Computed values

| Formula | Case | Theory | Remark | Net Rh growth per cycle (300 °C) [atoms/nm²] | Net Rh growth per cycle (400 °C) [atoms/nm²] |
|---|---|---|---|---|---|
| thermal ALD of Rh on Rh(111) from Rh(CH2CHCH2)(CO)2, then CH3CH2OH | doses: 10 Pa for 2 s then 100 Pa for 10 s, with 5 s purges | a mean-field microkinetic model on r²SCAN+rVV10//rev-vdW-DF2 (worse than guessing on published processes) | this model missed its lab check; the model has no sink for the precursor's carbon, so any that stays limits growth; the slab's lower magnetic state isn't used; unlimited, CVD-like growth from an endless supply of gas, with solid C favoured | 6.2 | 220 |